First-principles data

According to r2SCAN+rVV10, a (100)-oriented K2PtSb2 surface (space group Cmcm, #63) (13.8 Å thick film) has an ionization energy of 2.9 eV.
According to HISS, a Bi dopant on a S site (site 3 of 4) in HfZr2TaS8 (space group C2/m, #12) (1 out of 16) has an electronic density of states near the Fermi level (within about 0.4 eV) of 0.256 states/eV per atom.
At the GFN1-xTB (tight binding) level, Al3Ga2NP4 (space group Imm2, #44) shows a bulk modulus K of 72 GPa.
At the PBEsol level, a (0001) film of TaAlSi (~11 Å thick) shows a WF of 4.1 eV.
According to MS-B86bl, the neutral O interstitial in Sc5Al3N8 (space group P4mm, #99) (32 atoms per supercell, pure elements as reference) (remark: doubtful: it includes the strain energy of another functional's geometry) has an E_form of 0.3 eV.
According to PBEsol+D3(BJ), HgZn4S3Te2 (space group R3m, #160) has a V/N of 24 Å^3/atom.
At the PBEsol level, a neutral Au interstitial in AuAg12In2Sn (space group P4mm) (32-atom cell, from the pure elements) shows an E_form of 2.7 eV.
According to r2SCAN-L, ZrRh6Ge4 (space group P-6m2, #187) (remark: doubtful: it includes the strain energy of another functional's geometry) has a formation energy of -0.6 eV per atom.
At the HISS level, the (11-20) surface of NiAuIn2 (space group P-3m1) (8.3 Å film) (remark: doubtful: it includes the strain energy of another functional's geometry) shows a surface formation energy of 0.9 J/m².
At the r2SCAN level, the (010) surface of Ti2TaMo6 (space group C2/m) (19.8 Å film) shows an electronic density of states near the Fermi level (within about 0.2 eV) of 0.869 states/eV per atom.
At the PBEsol level, a (110) film of MgZrAg (≈12-Å-thick layer with the outermost Ag substituted by Cu, indices in the ordered crystal's lattice basis) shows a total magnetic moment per atom of 0.0 μB per atom.
According to SCAN, a neutral Ga-on-Ba antisite in BaGa (space group P63/mmc) (24-atom cell, Ba-rich) (remark: doubtful: it includes the strain energy of another functional's geometry) has an E_form of 0.8 eV.
According to r2SCAN+D3(BJ), TaMnTe2 (space group P21/c, #14) has a V/N of 23 Å^3/atom.
At the PBEsol level, the (110) surface of Ta2WMn (space group Fm-3m) (6.6 Å film) shows an electronic density of states near the Fermi level (within about 0.2 eV) of 1.076 states/eV per atom, a spin polarisation near the Fermi level of -2.09 % and a maximum atom-resolved spin moment of 2.074 Bohr magnetons.
At the r2SCAN+SOC level, a (11-20)-oriented TiSe surface (space group P-6m2, #187) (6.7 Å thick film) shows an E_vac − E_CBM of 3.8 eV.
According to r2SCAN, a (001)-oriented Ba2GaSe surface (space group Cmcm, #63) (4.5 Å thick film) has a mean nearest-neighbour distance of 2.939 Å, a film thickness measured between the outermost atomic centers of 2.591 Å and a minimum atomic pair distance r_min of 2.359 Å.